{"formula": "Pbcn Hf0.5Zr0.5O2 (010) slab in vacuum (8 cation layers)", "case": "indexed on a 4.9 × 5.7 × 5.2 Å cell, Hf and Zr in alternate planes, bare", "xc": "r2SCAN+rVV10", "remark": "not checked against measurements", "mean cation–O bond length for 2-coordinate O on the higher-vacuum-level side [Å]": 2.02, "⟨q_Bader⟩ of O bound to 2 cations at the higher-E_vac surface [e]": -1.28, "mean cation–O bond length for 3-coordinate O on the higher-vacuum-level side [Å]": 2.09, "⟨q_Bader⟩ of O bound to 3 cations at the higher-E_vac surface [e]": -1.32}
{"formula": "free-standing ZrO2 slab (parent phase: tetragonal P42/nmc, orientation: (110), cation layers: 4)", "case": "indexed on a 3.6 × 3.6 × 5.2 Å cell, bare, held to its symmetry", "xc": "r2SCAN+rVV10", "remark": "not checked against measurements; keeps its phase only while its symmetry is held", "⟨dM–O⟩ for surface μ_2-O [Å]": 2.05, "avg. Bader charge of surface O (CN = 2) [e]": -1.27, "⟨dM–O⟩ for surface μ_3-O [Å]": 2.14, "avg. Bader charge of surface O (CN = 3) [e]": -1.35}